Calculated properties

At the LAK on r²SCAN geometries level, an O atom (neighbours Ga at 1.87 Å (which has 3 O), Ga at 1.95 Å (5 O), In at 2.12 Å (5 O); 2.69 Å from the defect) at interstitial H (charge -1; as H on metal; nearest metals Ga at 1.5 Å, In at 3.0 Å, In at 3.0 Å, Ga at 3.1 Å and Ga at 3.2 Å) in amorphous ternary oxide containing indium and gallium in a mole ratio of 1 to 2 (remark: such values missed their lab check; a learned potential made the glass; usually not the lowest form at this charge) shows a C_Q (e²qQ/h) of ¹⁷O of -3.41 MHz and a ηQ of 0.73.
At the r2SCAN level, ZrO2 in the polar orthorhombic Pca2_1 structure with Mo replacing 6.25% of the cations and 3.12% of the cation sites left empty for charge compensation (zero external stress, single Zr29Mo2O64 SQS cell, concerted ferroelectric switching by O migration across the cation layers via Pbcm) (remark: the same calculation in r2SCAN+rVV10 missed its lab check; real films switch at far lower fields) shows an intrinsic Ec from the steepest slope of the path (forward) of 15.4 MV/cm and an Ec (intrinsic, max. path slope, backward) of 20.3 MV/cm.
According to HSE06 on r²SCAN geometries, β-Ga2O3 (C2/m) with Ge on 8.33% of the Ga sites (3.2×10²¹ cm⁻³) (periodic array of neutral dopants, site beside 4 O, at the undoped r2SCAN lattice, site symmetry m, no spin-orbit coupling) (remark: this method missed its lab check; another form is close in energy, and other methods may prefer it) has a conductivity effective mass along a for the undoped host with rigid bands filled to the same electron concentration of 0.591 m_0, a b-axis optical mass m*_opt (undoped host, rigid bands, same electron concentration) of 0.556 m_0 and a conductivity effective mass normal to a and b for the undoped host with rigid bands filled to the same electron concentration of 0.546 m_0.
According to LC-ωPBE-D3(BJ)/SMD//B3LYP-D4, the aqueous reaction Si(CH3)2(OH)-OSi(OH)3 + H2O (Si–O cleavage, low-k organosilicate cluster model) (+3 explicit H2O, pure H2O, associative) (remark: this method missed its lab check; the change with temperature is unreliable) has a log10 of the Eyring rate constant per bond (s⁻¹) in pure water at 80 °C of -8.0 and a log10 of the Eyring rate constant per bond (s⁻¹) in pure water at 160 °C of -5.9.
According to r2SCAN, one H atom captured by the Al monovacancy in tetragonal TiAl (P4/mmm) (H coordinated by 4 Ti) (remark: run without spin, though r2SCAN would give the crystal moments) has a q_Bader(H) of -0.63 e and a H Bader volume of 6.7 Å3.
At the r²SCAN+rVV10 level, the reaction [C2H3O2]* + Ta(NMe2)5 → NMe2* + [C2H3O2]Ta(NMe2)4 (Ta(NMe2)5 = pentakis(dimethylamido)tantalum) at a full inhibitor layer of acetic acid (bound by AcOH + OH* → C2H3O2* + H2O; 3.4 per nm²), less one molecule per cell, on a-SiO2 with an OH site density of 4.1 sites/nm² (supercell area of 1.45 nm²) (remark: not checked against measurements; one patch of a glass that a learned potential made; the slab has a lower form) shows a final-state energy with products adsorbed, relative to reactants at infinite separation of -0.84 eV.
At the rev-vdW-DF2 level, the reaction Mo(N(CH3)2)(NH)* → Mo(N(CH3)2)N* + H* on Mo/N-terminated β-Mo2N(001) (remark: this method puts whole depositions too far uphill) shows a ΔEr (each adsorbed species calculated separately) of 0.17 eV.
At the HISS level, interstitial B in 4H-SiC (P63mc) (net spin 0 μB at charge +3 and 1 μB at charge +2, in a metastable form at charge +2) (remark: such values missed their lab check) shows a Franck-Condon photoionization energy for electron release from charge +2 of 2.97 eV and an Eem for hole capture at q = +2 (vertical, if radiative) of 0.71 eV.
At the RPBE level, orthorhombic NiSi (Pnma) (MnP prototype, b < a < c setting, pure shear stress on (010) along [100], other strains free to relax) (remark: not well converged with the k-mesh, so an early peak may not be real) shows a Cauchy shear stress at 17.5% shear strain of 13.2 GPa, a Cauchy shear stress at 17.9% shear strain of 13.0 GPa, a Cauchy shear stress at 18.4% shear strain of 12.4 GPa, a Cauchy shear stress at 19.2% shear strain of 2.74 GPa and a Cauchy shear stress at 21% shear strain of 1.96 GPa.
According to ωB97M-V with measured sublimation enthalpies and rev-vdW-DF2's formation energy of the solid, the gas-to-solid reaction forming one TiSi2(s) from TiI4(g) and 4 SiH2Cl2(g), with 2 SiCl2(g), 4 HCl(g) and 4 HI(g) as by-products (remark: this method missed its lab check) has a reaction enthalpy ΔH at T = 298 K of 7.16 eV.
According to transition-state theory on HSE06-D3(BJ)//r²SCAN+rVV10, the etch step (*Ge)2(*SiH)Ge(OH) + H2O(g) → (*Ge)2Ge(OH)2 + *SiH2 (H2O breaking the Ge-Si dimer bond) on Si0.5Ge0.5(100)(2×1) with one H per dimer atom (cell area 1.22 nm²) (remark: r2SCAN+rVV10 missed its lab check on barriers; one random arrangement of the alloy) has a base-10 logarithm of the forward rate per unoccupied site in s⁻¹, from the gas at 1 Torr, 25 °C of -14.8, a base-10 logarithm of the forward rate per unoccupied site in s⁻¹, from the gas at 1 Torr, 250 °C of -7.4, a base-10 logarithm of the forward rate per unoccupied site in s⁻¹, from the gas at 1 Torr, 600 °C of -3.4, a log10 k (k in s⁻¹) at 25 °C, starting from the adsorbed state of -11.8, a log10 k (k in s⁻¹) at 250 °C, starting from the adsorbed state of -1.5 and a log10 k (k in s⁻¹) at 600 °C, starting from the adsorbed state of 3.9.
At the r²SCAN+rVV10 level, polar Pca2₁ ZrO2 containing Mg on 3.12% of cation sites together with compensating O-site vacancies on 1.56% of O sites (biaxially strained (+3%) (001) film, one Zr31MgO63 special quasi-random supercell, monodomain state, direction 1 the long axis and direction 3 the polar axis, with P measured from fluorite) shows a clamped-ion piezoelectric constant e33 of 0.53 C m⁻², a relaxed-ion minus clamped-ion piezoelectric constant e33 of -2.87 C m⁻² and a clamped-ion elastic stiffness C33 of 390 GPa.
At the ωB97M-V/SMD//B3LYP-D4 with 12 explicit outer waters level, the reaction [Ca(H2O)8]²⁺ + H3SiO4⁻ ⇌ [Ca(H3SiO4)(H2O)6]⁺ + 2 H2O in aqueous solution (ligand, in any protonation state: silicate) (remark: this method missed its lab check; the method's mean absolute error on like measurements is 1.8 log units) shows a decadic logarithm of the complexation constant at 25 °C of 2.3 and a standard molar Gibbs energy of reaction at 25 °C of -13.2 kJ/mol.
According to r²SCAN + T-matrix and Boltzmann transport, Mn substituting for Al in wurtzite AlN (defect density 1e20 cm-3, +2 charge state, 2 unpaired spins, electron-phonon scattering not included) (remark: this method missed its lab check on dopants that give free carriers; the defect's scattering is probably a little low; leaves out scattering by the defect's spin or reorientation) has a mean phonon-defect scattering rate at 2 THz (force-constant perturbation only) of 0.13 ns⁻¹, a mean phonon-defect scattering rate at 3 THz (force-constant perturbation only) of 0.63 ns⁻¹, a mean phonon-defect scattering rate at 4 THz (force-constant perturbation only) of 2.0 ns⁻¹, a mean phonon-defect scattering rate at 6 THz (force-constant perturbation only) of 11 ns⁻¹, a mean phonon-defect scattering rate at 8 THz (force-constant perturbation only) of 57 ns⁻¹ and a mean phonon-defect scattering rate at 12 THz (force-constant perturbation only) of 85 ns⁻¹.
According to r²SCAN+rVV10, the etch reaction MgCl2(s) + NH3(g) → MgCl(NH2)(g) + HCl(g) of periodic bulk crystal of MgCl2 (R-3m) has a total reaction energy per atom removed of 4.22 eV.
According to rev-vdW-DF2, CH3NH* ⟶ CH2NH* + H* at the Si-terminated (011) facet of RhSi (MnP structure type, lattice constants b < a < c) (remark: not checked against measurements) has a ΔEr (each adsorbed species calculated separately) of 0.65 eV.